Computed values

Formula & Case & Functional & ⟨d(B–N)⟩ over 3 N neighbors of the defect B [Å] & Total spin moment m$_{spin}$ [μB] \\
\hline
β-Si$_3$N$_4$ & boron atom occupying a silicon lattice site paired with a nitrogen vacancy defect (B$_{\mathrm{Si}}$–Vac$_{\mathrm{N}}$), q = +2, point group Cs & r²SCAN & 1.489 & 0 \\